La₄AuAsS₂ (P2/m) / r2SCAN+rVV10 / states at the Fermi level per eV per atom of its element (La 5d): 0.96 / states at the Fermi level per eV per atom of its element (La 4f): 0.11 / states at the Fermi level per eV per atom of its element (Au 5d): 0.053 / states at the Fermi level per eV per atom of its element (As 4s): 0.003 / states at the Fermi level per eV per atom of its element (As 4p): 0.093 / states at the Fermi level per eV per atom of its element (S 3p): 0.076
C₆H₇ClN₂O₂ (P1̄) / r2SCAN+rVV10 / formation energy: -0.21 eV/atom